Calculated properties

gas-phase dissociative electron attachment e⁻ + HfEt(NMe2)2 → HfEt(NMe2) + NMe2⁻ / r²SCAN-D4//ωB97X-D3(BJ) (remark: not checked against measurements; the spin-orbit correction may lower a closed shell slightly too much) / thermochemical threshold E_th(0 K) 3.51 eV
fragmentation of an isolated CF3OCH3 molecule into CF3O⁻ and CH3 upon electron attachment, parent molecule: methyl trifluoromethyl ether / CCSD(T)//ωB97X-D3(BJ) (remark: not checked against measurements) / thermochemical threshold E_th(0 K) -0.36 eV
gas-phase dissociative ionization e⁻ + AsH2(NEtMe) → AsH2⁺ + NEtMe + 2 e⁻ / ωB97M-V//ωB97X-D3(BJ) (remark: not checked against measurements) / thermochemical threshold E_th(0 K) 11.51 eV
gas-phase dissociative ionization e⁻ + Mo(NtBu)F2 → MoF2⁺ + NtBu + 2 e⁻ / r²SCAN-D4//ωB97X-D3(BJ) (remark: not checked against measurements) / thermochemical threshold E_th(0 K) 13.73 eV
gas-phase dissociative electron attachment e⁻ + BiPh → Bi⁻ + Ph / ωB97M-V//ωB97X-D3(BJ) (remark: not checked against measurements) / thermochemical threshold E_th(0 K) 1.18 eV
gas-phase dissociative ionization e⁻ + Nb(NtBu)F → Nb(NtBu) + F⁺ + 2 e⁻ / ωB97M-V//ωB97X-D3(BJ) (remark: not checked against measurements) / thermochemical threshold E_th(0 K) 23.48 eV
gas-phase dissociative ionization e⁻ + MeOCH2CH2OMe → CH2OMe⁺ + CH2OMe + 2 e⁻, parent molecule: 1,2-dimethoxyethane / r²SCAN-D4//ωB97X-D3(BJ) / thermochemical threshold E_th(0 K) 10.30 eV
CF2OH + F⁻ channel of DEA to gaseous CF3OH, parent molecule: trifluoromethanol / PBE0-D3(BJ)//ωB97X-D3(BJ) (remark: not checked against measurements) / thermochemical threshold E_th(0 K) 2.08 eV
gas-phase dissociative attachment (e + AlH2(NCO) → NCO⁻ + AlH2) / B2GP-PLYP-D3(BJ)//ωB97X-D3(BJ) (remark: not checked against measurements) / thermochemical threshold E_th(0 K) 1.85 eV
gas-phase dissociative ionization e⁻ + Ti(NMe2)(OH)3 → Ti(NMe2)(OH)2⁺ + OH + 2 e⁻ / ωB97M-V//ωB97X-D3(BJ) (remark: not checked against measurements) / thermochemical threshold E_th(0 K) 11.09 eV
electron-induced dipolar dissociation of gaseous SnF4 into F⁻ and SnF3⁺ / ωB97M-V//ωB97X-D3(BJ) (remark: not checked against measurements) / thermochemical threshold E_th(0 K) 11.32 eV
gas-phase dissociative electron attachment e⁻ + LaH(OMe)2 → La(OMe)2⁻ + H / B2GP-PLYP-D3(BJ)//ωB97X-D3(BJ) (remark: not checked against measurements) / thermochemical threshold E_th(0 K) 2.03 eV
dissociative electron attachment to gas-phase CCl2Br2 yielding CCl2Br⁻ + Br / r²SCAN-D4//ωB97X-D3(BJ) (remark: not checked against measurements) / thermochemical threshold E_th(0 K) 0.05 eV
gas-phase ion-pair formation e⁻ + CoCp(C2H4)2 → CoCp(C2H4)⁻ + C2H4⁺ + e⁻ / PBE0-D3(BJ)//ωB97X-D3(BJ) (remark: not checked against measurements; the double hybrid and the other functionals disagree) / thermochemical threshold E_th(0 K) 10.23 eV
electron-induced dipolar dissociation of gaseous SnH2F2 into H⁻ and SnHF2⁺ / CCSD(T)//ωB97X-D3(BJ) (remark: not checked against measurements) / thermochemical threshold E_th(0 K) 11.33 eV
ionizing collision of an electron with a free BCl2Br molecule producing BCl2 + Br⁺ + 2e / CCSD(T)//ωB97X-D3(BJ) (remark: not checked against measurements) / thermochemical threshold E_th(0 K) 15.91 eV